Within r²SCAN+rVV10, SiH2Cl2 adsorbed on hydrogen-passivated Si₀.₅Ge₀.₅(100)-(2×1) surface with a single H on every dimer atom (1.22 nm² supercell) (remark: one random arrangement of the alloy) is found to have a shortest Si–H distance between the molecule and the surface (Si in the molecule, H in the surface) of 2.95 angstrom.